Computed values

According to r2SCAN, MgTeO$_{4}$ in P2/c, #13 has a lattice thermal conductivity in its best direction at 300 K by the Boltzmann equation in r2SCAN of 16.98 W/(m K) and a rise in the lattice thermal conductivity in r2SCAN at 300 K with one isotope of each element of 2.33 %.

According to r2SCAN, BaCa$_{2}$MgSi$_{2}$O$_{8}$ in P$\bar{3}$, #147 has a lattice thermal conductivity in its best direction at 300 K by the Boltzmann equation in r2SCAN of 3.80 W/(m K).

According to r2SCAN, Ag$_{2}$InAlSe$_{4}$ in I$\bar{4}$, #82 (temperature: 300) has a lattice thermal conductivity in its best direction at 300 K by the Boltzmann equation in r2SCAN of 0.70 W/(m K), a mean lattice thermal conductivity with one isotope of each element at 300 K by the Boltzmann equation in r2SCAN of 0.66 W/(m K), a share of the heat-carrying phonons' scattering that is by four-phonon collisions at 300 K by the Boltzmann equation in r2SCAN of 33.9 %, a free path beyond which half of the heat is carried at 300 K by the Boltzmann equation in r2SCAN of 19.6 nm, a lattice thermal conductivity along a at 300 K by the Boltzmann equation in r2SCAN of 0.70 W/(m K) and a lattice thermal conductivity along b at 300 K by the Boltzmann equation in r2SCAN of 0.70 W/(m K).

According to r²SCAN+rVV10, Lu2CdSe4 in Fd-3m has a lattice thermal conductivity in its best direction at 300 K by the Boltzmann equation in r2SCAN of 3.86 W/(m K).

At the r2SCAN level, corundum-type diindium trioxide in R$\bar{3}$c, #167 shows a lattice thermal conductivity in its best direction at 300 K by the Boltzmann equation in r2SCAN of 16.08 W/(m K) and a rise in the lattice thermal conductivity in r2SCAN at 300 K with one isotope of each element of 0.09 %.

According to r2SCAN, SrTi$_{4}$O$_{9}$ in P4/n, #85 has a lattice thermal conductivity in its best direction at 300 K by the Boltzmann equation in r2SCAN of 7.91 W/(m K).

According to r2SCAN, Rb2HgSnTe4 in I-42m has a lattice thermal conductivity in its best direction at 300 K by the Boltzmann equation in r2SCAN of 0.84 W/(m K).

At the r²SCAN+rVV10 level, B4 magnesium selenide shows a lattice thermal conductivity in its best direction at 300 K by the Boltzmann equation in r2SCAN of 25.99 W/(m K).

According to r²SCAN+rVV10, MgZn$_{2}$S$_{3}$ in Imm2, #44 (temperature: 300) has a lattice thermal conductivity in its best direction at 300 K by the Boltzmann equation in r2SCAN of 19.64 W/(m K), a mean lattice thermal conductivity with one isotope of each element at 300 K by the Boltzmann equation in r2SCAN of 18.54 W/(m K), a share of the heat-carrying phonons' scattering that is by four-phonon collisions at 300 K by the Boltzmann equation in r2SCAN of 10.3 %, a free path beyond which half of the heat is carried at 300 K by the Boltzmann equation in r2SCAN of 248.8 nm, a lattice thermal conductivity along a at 300 K by the Boltzmann equation in r2SCAN of 19.64 W/(m K) and a lattice thermal conductivity along b at 300 K by the Boltzmann equation in r2SCAN of 16.74 W/(m K).

At the r2SCAN level, Ca$_{2}$ZnN$_{2}$ in I4/mmm, #139 shows a lattice thermal conductivity in its best direction at 300 K by the Boltzmann equation in r2SCAN of 14.93 W/(m K) and a rise in the lattice thermal conductivity in r2SCAN at 300 K with one isotope of each element of 7.1 %.

At the r2SCAN level, Lu3Sb5O12 in I-43m shows a lattice thermal conductivity in its best direction at 300 K by the Boltzmann equation in r2SCAN of 1.25 W/(m K).

According to r2SCAN, BiScO4 in P2/c has a lattice thermal conductivity in its best direction at 300 K by the Boltzmann equation in r2SCAN of 12.43 W/(m K).

At the r²SCAN+rVV10 level, TaCuRb2Te4 in Fddd (temperature: 300) shows a lattice thermal conductivity in its best direction at 300 K by the Boltzmann equation in r2SCAN of 0.79 W/(m K), a mean lattice thermal conductivity with one isotope of each element at 300 K by the Boltzmann equation in r2SCAN of 0.49 W/(m K), a share of the heat-carrying phonons' scattering that is by four-phonon collisions at 300 K by the Boltzmann equation in r2SCAN of 14.6 %, a free path beyond which half of the heat is carried at 300 K by the Boltzmann equation in r2SCAN of 11.4 nm, a lattice thermal conductivity along a at 300 K by the Boltzmann equation in r2SCAN of 0.79 W/(m K) and a lattice thermal conductivity along b at 300 K by the Boltzmann equation in r2SCAN of 0.43 W/(m K).

At the r²SCAN+rVV10 level, InSb$_{3}$Te$_{6}$ in P2$_{1}$/m, #11 shows a lattice thermal conductivity in its best direction at 300 K by the Boltzmann equation in r2SCAN of 1.00 W/(m K).

At the r²SCAN+rVV10 level, Ca2AsBr in R-3m shows a lattice thermal conductivity in its best direction at 300 K by the Boltzmann equation in r2SCAN of 2.32 W/(m K).

At the r2SCAN level, LiCu2SbS4 in I-42m shows a lattice thermal conductivity in its best direction at 300 K by the Boltzmann equation in r2SCAN of 5.05 W/(m K).

At the r²SCAN+rVV10 level, HgCd2SeS2 in Cmc21 shows a lattice thermal conductivity in its best direction at 300 K by the Boltzmann equation in r2SCAN of 1.15 W/(m K).

According to r²SCAN+rVV10, LiBaSb in P63/mmc has a lattice thermal conductivity in its best direction at 300 K by the Boltzmann equation in r2SCAN of 3.89 W/(m K).

According to r2SCAN, alpha-Ga2O3 in R-3c has a lattice thermal conductivity in its best direction at 300 K by the Boltzmann equation in r2SCAN of 16.95 W/(m K).

According to r²SCAN+rVV10, Cd$_{3}$Te$_{2}$Se in Cc, #9 has a lattice thermal conductivity in its best direction at 300 K by the Boltzmann equation in r2SCAN of 3.63 W/(m K).

At the r2SCAN level, KSi$_{3}$As$_{3}$ in Pbam, #55 shows a lattice thermal conductivity in its best direction at 300 K by the Boltzmann equation in r2SCAN of 6.01 W/(m K) and a share of the lattice thermal conductivity in r2SCAN at 300 K that is left in grains of 50 nm of 67.8 %.

According to r²SCAN+rVV10, Y$_{5}$BiP$_{4}$ in I4/m, #87 (temperature: 300) (remark: without scattering by electrons; metallic, and in good metals electrons carry most of the heat; the lattice part leaves out scattering by electrons, so may be too high) has a lattice thermal conductivity in its best direction at 300 K by the Boltzmann equation in r2SCAN of 10.82 W/(m K), a mean lattice thermal conductivity with one isotope of each element at 300 K by the Boltzmann equation in r2SCAN of 7.81 W/(m K), a lattice thermal conductivity along a at 300 K by the Boltzmann equation in r2SCAN of 6.30 W/(m K), a lattice thermal conductivity along b at 300 K by the Boltzmann equation in r2SCAN of 6.30 W/(m K) and a lattice thermal conductivity along c at 300 K by the Boltzmann equation in r2SCAN of 10.82 W/(m K).

According to r2SCAN, K$_{2}$AuP in Cmcm, #63 has a lattice thermal conductivity in its best direction at 300 K by the Boltzmann equation in r2SCAN of 1.33 W/(m K).

According to r2SCAN, GaAlSb$_{2}$ in R3m, #160 has a lattice thermal conductivity in its best direction at 300 K by the Boltzmann equation in r2SCAN of 42.00 W/(m K) and a rise in the lattice thermal conductivity in r2SCAN at 300 K with one isotope of each element of 2.2 %.